{"compound": "InYSe3", "space_group": "R3m", "method": "r²SCAN+rVV10", "volume [Å³/atom]": 28.6}
{"compound": "rubidium strontium fluoride (RbSrF3)", "space_group": "R3c", "method": "r²SCAN+rVV10", "volume [Å³/atom]": 20.0}
{"compound": "hexagonal AlPdHo", "method": "r2SCAN meta-GGA", "volume [Å³/atom]": 19.5}
{"compound": "TaBeGa", "space_group": "C2/m", "method": "r2SCAN meta-GGA", "volume [Å³/atom]": 13.2}